DFT results

formula	space group	functional	remark	alloy formation enthalpy from the Fd-3m parent compounds Ge3P4 and Si3P4 [meV/atom]
SiGe2P4	No. 227	optB86b-vdW	doubtful: it includes the strain energy of another functional's geometry	42.16